Calculated properties

crystal; space group; system; theory; remark; result; observed
B20 CoGe; P213; (001) surface, 6.9 Å film; PBE; doubtful: it includes the strain energy of another functional's geometry; surface energy per unit area 1.25 J/m2; -
cubic Co; #225; (001)-oriented surface, 15.7 Å thick layer; PBEsol; -; surface energy per unit area 2.96 J/m2; Co (Fm-3m): mean surface energy 2.282 J/m² (high temperature, near melting point)
monoclinic W3Ge2Si4; #12; (001)-oriented surface, 18.0 Å thick layer; PBEsol; -; N(E) within ~0.2 eV of EF 0.405 states/eV per atom; -
monoclinic ordered W0.25Mo0.75O3; #8; -; LDA; doubtful; reciprocal of the direction-averaged inverse hole effective mass 1.687 mₑ; -
tetragonal NaAlSi; #129; Ge on the Al site (Ge_{Al}), 1 out of 8; LDA; doubtful: it includes the strain energy of another functional's geometry; ΔE_sub 0.63 eV; -
SnBiSbTe4; R3m; -; rev-vdW-DF2; -; "cell parameter a 4.406 Å; lattice parameter c 41.66 Å"; -
SiGeO4; C2221; (110) surface, 10.0 Å film; PBEsol; doubtful; extent of the slab's atomic coordinates along the surface normal 6.593 Å; -
CaHfPt2; Amm2; (010) surface, 8.5 Å film; LDA; -; surface energy per unit area 1.54 J/m2; -
orthorhombic PtNiSi2; #31; (100)-oriented surface, 5.2 Å thick layer; PBEsol; -; surface energy per unit area 1.85 J/m2; -
monoclinic ordered SnS0.25Se1.75; #6; I on the Se site (I_{Se}) (site 4 of 7), 1 out of 14; r2SCAN+D3(BJ); doubtful; ΔE_sub 0.08 eV; -
orthorhombic PtGe; -; (001)-oriented surface, 6.2 Å thick layer; LDA; -; electron work function 4.87 eV; -
rhombohedral ScZnInO4; #160; -; SevenNet-0 (machine-learned potential); -; "stiffness matrix element C44 46.57 GPa; Hill-averaged Poisson ratio 0.351; isotropic aggregate VP 6.340 km/s; S-wave velocity of the polycrystalline material 3.036 km/s; Debye temperature (elastic) 431.5 K"; -